{"compound": "MgRhIn2", "space_group": "Cmcm, no. 63", "system": "neutral vacant indium site (VIn), 24-atom cell, chemical potentials of the pure elements", "method": "GGA-PBEsol", "defect formation energy [eV]": 1.56}
{"compound": "Mn3Ni2", "space_group": "P4/mmm, no. 123", "system": "(0 0 1)-oriented surface, 7.6 Å thick film", "method": "AM05", "work function [eV]": 4.12}
{"compound": "Nb4VSn2", "space_group": "R-3m, no. 166", "method": "SevenNet-0 (machine-learned potential)", "remark": "without LO-TO splitting", "top optical phonon [cm⁻¹]": 187}
{"compound": "SiS2 (silicon disulfide)", "space_group": "Pna21, no. 33", "system": "(1 1 0)-oriented surface, 13.9 Å thick film", "method": "HSE", "computed smallest direct gap [eV]": 2.103}
{"compound": "MoSSe", "space_group": "Pmmn, no. 59", "system": "two-dimensional crystal, 2-layer slab", "method": "DFT-LDA", "electron affinity [eV]": 4.42}
{"compound": "RuPt2Al4", "space_group": "R-3m, no. 166", "system": "(11-20)-oriented surface, 10.5 Å thick film", "method": "r²SCAN", "density of states within about 0.2 eV of the Fermi level [states/eV per atom]": 0.408}
{"compound": "TiCo2Ni3Al4", "space_group": "P4mm, no. 99", "system": "germanium dopant on an aluminum site (GeAl) (site 3 of 4), 1 in every 16 substituted", "method": "GGA-PBEsol", "density of states within about 0.4 eV of the Fermi level [states/eV per atom]": 0.668}
{"compound": "Mg3CdZn3O7", "space_group": "Cm, no. 8", "system": "neutral vacant oxygen site (VO) (site 1 of 7), 28 atoms/cell", "method": "r²SCAN", "mean outward shift of the defect site's first shell of neighbours [Å]": -0.174, "largest shift of a host atom [Å]": 0.474}